Simulation summary

Bi3O2S3 (I4/mmm), interstitial Cl / the study of a defect (r²SCAN+rVV10, against HSE06's band edges) / defect formation energy for a midgap Fermi level, minimized over the allowed atomic chemical potentials 2.10 eV / interstitial E_f at E_F = E_g/2 (elemental chemical potential) 0.18 eV